Calculated properties

HSE06 run on Ga3AlP2Sb2 (Cmm2), +1.5% uniaxial strain along [001] (remark: without LO-TO splitting) finished: highest phonon wavenumber at q = 0 (without LO–TO splitting) = 389 cm⁻¹
SCAN run on ordered Ga0.5Al0.5P0.75Sb0.25 (R3m) (remark: doubtful: it includes the strain energy of another functional's geometry) finished: formation enthalpy = -0.41 eV atom⁻¹